HSE06 predicts that Ba<sub>2</sub>AuSb [P4/mmm] (remark: doubtful: it includes the strain energy of another functional's geometry) has a formation energy from the elements of -0.94 eV/atom.

HSE06 predicts that ScAg<sub>2</sub>Al<sub>3</sub> [P6/mmm] (on the lattice of ScCu2Al3) has an electronic DOS in a window of about ±0.2 eV centered on the Fermi energy of 0.223 states/eV per atom.

MEAM (force field) gives D022 VPd<sub>3</sub> [I4/mmm] (-1% biaxial strain in the (001) plane) a lowest ω<sub>opt</sub>(Γ) (< 0 if imaginary) of 158.9 1/cm.

HSE06 gives WSi<sub>2</sub>C<sub>3</sub> [P3m1] an electronic DOS in a window of about ±0.2 eV centered on the Fermi energy of 0.189 states/eV per atom.